| compound | space group | functional | result |
|---|---|---|---|
| potassium calcium zirconium oxide K$_2$CaZr$_3$O$_8$ | R3m | r²SCAN | V$_{zz}$(Ca) 5.26 ×10²¹ V/m²; η$_Q$(Ca) 0.00; size of the Ca NMR quadrupolar coupling C$_Q$ 5.19 MHz; frequency of the uppermost Ca NQR line 1.11 MHz; V$_{zz}$(Zr) 13.3 ×10²¹ V/m²; η$_Q$(Zr) 0.20 |
| AgNiCrF6 | P-31c | r²SCAN+U | V$_{zz}$(Cr) 0.71 ×10²¹ V/m²; η$_Q$(Cr) 0.00; size of the Cr NMR quadrupolar coupling C$_Q$ 2.56 MHz; frequency of the uppermost Cr NQR line 1.28 MHz; V$_{zz}$(F) -8.08 ×10²¹ V/m²; η$_Q$(F) 0.55 |
| barium calcium sulfide BaCaS$_2$ | P4/nmm | r²SCAN+rVV10 shifted to the HSE06 gap | refractive index for 589 nm light polarised normal to the c axis 2.21; c-axis refractive index at 589 nm 2.23 |
| EuGdCuS3 | Cmcm | r²SCAN | heat of formation -1.9 eV/atom |
| Mg-Ni-Al compound MgNi$_3$Al$_2$ | P4/mmm | r²SCAN | volume-normalised absorption cross-section of a small spherical particle in water over 400–700 nm 23 μm²/μm³; volume-normalised absorption cross-section of a small spherical particle in water over 700–1350 nm 6.9 μm²/μm³ |
| Pb3Fe2(PO4)4 | P21/c | r²SCAN+U | m*$_{DOS}$ (electrons) 19 m_e; effective conduction band density of states (300 K) 2e+21 cm⁻³; spacing of the two lowest conduction bands in the spin channel of the CBM 0.00 eV; hole mass 7.2 m_e; hole DOS effective mass 7.5 m_e; effective DOS N$_v$ (T = 300 K) 5.1e+20 cm⁻³ |
| gadolinium indium oxide Gd$_3$InO$_6$ | Cmc2$_1$ | r²SCAN | m*$_{DOS}$ (electrons) 0.49 m_e; effective conduction band density of states (300 K) 8.7e+18 cm⁻³; spacing of the two lowest conduction bands in the spin channel of the CBM 1.49 eV; hole mass 2.8 m_e; hole DOS effective mass 3.1 m_e; effective DOS N$_v$ (T = 300 K) 1.4e+20 cm⁻³ |
| C$_{16}$H$_{14}$F$_3$NO$_3$ | P$\bar{1}$ | r²SCAN+SOC | r2SCAN+SOC band gap 3.58 eV |